First-principles data

| Crystal | Symmetry | Case | Method | d_min(Na–O), q = +1 [angstrom] | d_min(Na–O), q = 0 [angstrom] |
|---|---|---|---|---|---|
| B-Nb2O5 | C2/c | interstitial Na | r²SCAN | 2.05 | 2.05 |